Calculated properties

r²SCAN+rVV10 with HSE06 band edges gives Pnnm CaBr2(100) on P212121 BaSiO3(001) a valence offset (film less substrate) of -0.168 eV and a conduction offset (film less substrate) of -0.743 eV.

r²SCAN+rVV10 with HSE06 band edges gives the t-ZrO₂(100)/InP(110) heterojunction a valence offset (film less substrate) of -3.36 eV and a conduction offset (film less substrate) of 0.949 eV.

r²SCAN+rVV10 predicts that a ZnSe(110)/Si₃Ge(112) [diamond structure (110)] stack has a work of separation of 1.87 J/m², a shortest distance across of 2.34 Å and an interface dipole of -0.323 eV.

HSE06+SOC predicts that an InGaAs (In fraction 0.5625)/In₀.₇₅Al₀.₂₅As₀.₈₇₅P₀.₁₂₅ heterostructure on a (001) In₀.₆₂₅Al₀.₃₇₅As substrate has an electron barrier from the first layer into the second of 0.267 eV, a hole barrier from the first layer into the second of 0.176 eV, a theoretical first layer's gap of 0.540 eV and a theoretical second layer's gap of 0.983 eV.

r²SCAN+rVV10 predicts that a tetragonal YSi₂(001)/ZrN(100) stack has a work of separation of 1.67 J/m², a shortest distance across of 1.93 Å and a contact potential of 2.51 eV.

r²SCAN+rVV10 gives a CrN(100)/Ba₃In₂O₆(001) stack a work of separation of 1.28 J/m², a shortest distance across of 2.01 Å and an interface dipole of 1.17 eV.

r²SCAN+rVV10 predicts that P63/mmc Co(10-10) on P63mc CuI(10-10) (remark: this method failed a lab check: work of separation) has a work of separation of 1.62 J/m².

r²SCAN+rVV10 gives a TbHg(100)/Ba₂ZrS₄(001) stack (remark: this method failed a lab check: work of separation) a work of separation of 1.32 J/m².

r²SCAN+rVV10 gives a SiTe₂(0001)/rhombohedral MoS₂(0001) stack (remark: this method failed a lab check: work of separation) a work of separation of 0.310 J/m².

r²SCAN+rVV10 with HSE06 band edges predicts that the Ca₂Si(100)/Ca₂Ge(100) heterojunction, coincidence cell 2 has a valence offset (film less substrate) of -0.124 eV and a conduction offset (film less substrate) of -0.142 eV.

r²SCAN+rVV10 with HSE06 band edges predicts that the BeTe(110)/Sb₂Se₃(100) heterojunction, coincidence cell 2 has a valence offset (film less substrate) of 0.233 eV and a conduction offset (film less substrate) of 1.28 eV.

r²SCAN+rVV10 with HSE06 band edges predicts that a vertical MoSeS/Mo₀.₇₅W₀.₂₅Se₂ heterostructure of monolayers has an electron barrier from the lower sheet into the upper of -0.632 eV.

r²SCAN+rVV10 predicts that Cmcm TiSi2(001) on I-42d CdSiAs2(110) (remark: this method failed a lab check: work of separation) has a work of separation of 1.37 J/m².

r²SCAN+rVV10 gives a ZrB₁₂(100)/NdRhO₃(100) stack (remark: this method failed a lab check: work of separation) a work of separation of 3.50 J/m².

r²SCAN predicts that the Ca/Ga₂AsSb(110) interface has an interface energy of -2.98 J/m².

r²SCAN+rVV10 with HSE06 band edges gives the PrBr₃(101̄0)/GdTaO₄(010) heterojunction (remark: 4f levels left out) a valence offset (film less substrate) of 1.17 eV and a conduction offset (film less substrate) of -0.118 eV.

r²SCAN predicts that CrB-type scandium monosilicide has a volume of 18.1 Å³ per atom.

r²SCAN+rVV10 predicts that a Re(101̄0)/GeSe(100) stack (remark: this method failed a lab check: work of separation) has a work of separation of 2.51 J/m².

r²SCAN+rVV10 gives Fm-3m Au(111) on R-3 TiNb3O6(10-11) a shortest distance across of 2.18 Å and an interface dipole of 0.647 eV.

r²SCAN+rVV10 with HSE06 band edges gives the CdSiAs₂(110)/AgAuF₄(110) heterojunction a valence offset (film less substrate) of 1.25 eV and a conduction offset (film less substrate) of 0.403 eV.

r²SCAN+rVV10 with HSE06 band edges predicts that the SrZrN₂(101̄4)/PbTe(110) heterojunction has a valence offset (film less substrate) of 0.237 eV and a conduction offset (film less substrate) of 0.999 eV.

r²SCAN+rVV10 gives a LiCoO₂(101̄4)/HoN(100) stack, coincidence cell 2 a work of separation of 1.29 J/m², a shortest distance across of 2.10 Å and an interface dipole of 0.287 eV.

r²SCAN+rVV10 with HSE06 band edges predicts that P63/mmc Sr(10-11) on Pm-3m KZnF3(100) (remark: this method failed a lab check: a barrier's change between two metals on one substrate) has an electron barrier of 0.253 eV and a hole barrier of 6.12 eV.

r²SCAN+rVV10 predicts that CuAu(101) on WO3(001) (monoclinic tungsten trioxide structure) has a spacing of 1.80 Å.